Simulation summary

When a 2D form of NaAgBi2Cl8 is calculated with PBEsol+D3(BJ) (remark: doubtful: it includes the strain energy of another functional's geometry), the mixing energy relative to isostructural AgBiCl4 and NaBiCl4 sheets is 1.146 meV/atom.